| compound | space group | case | theory | remark | result |
|---|---|---|---|---|---|
| MoLa3N5 | I4/mcm, #140 | n-type conduction | HSE06 + spin-orbit coupling | - | highest power factor normalised by the relaxation time at 300 K 14 ×10¹⁰ W/(m K² s); highest power factor normalised by the relaxation time at 600 K 33 ×10¹⁰ W/(m K² s); highest power factor normalised by the relaxation time at 900 K 44 ×10¹⁰ W/(m K² s) |
| Cu2HgSiS4 | Pmn21 | holes | r2SCAN + spin-orbit coupling | The undoped crystal's own electrons and holes change the coefficient by 10 μV/K or more up to 10¹⁸ per cm³ at 600 K and up to 10¹⁹ at 900 K, and the second set's often at heavier doping and lower temperature too. Those values, of which some even have their sign reversed, hang on the gap, and on giving electrons and holes the same relaxation time. r2SCAN usually makes a gap too narrow. HSE06 gives these bands a gap of 1.64 eV | (S²σ/τ)_max at T = 300 K subject to abs(S) ≥ 100 μV/K 9.5 ×10¹⁰ W/(m K² s) |
| SnSr3Se4 | Pmm2, #25 | n-type conduction | HSE06 + spin-orbit coupling | - | (S²σ/τ)_max at T = 900 K subject to abs(S) ≥ 100 μV/K 14 ×10¹⁰ W/(m K² s) |
| LaCO | C2/m, #12 | n-type conduction | r2SCAN + spin-orbit coupling | - | highest power factor normalised by the relaxation time at 300 K 14 ×10¹⁰ W/(m K² s); highest power factor normalised by the relaxation time at 600 K 28 ×10¹⁰ W/(m K² s); highest power factor normalised by the relaxation time at 900 K 41 ×10¹⁰ W/(m K² s) |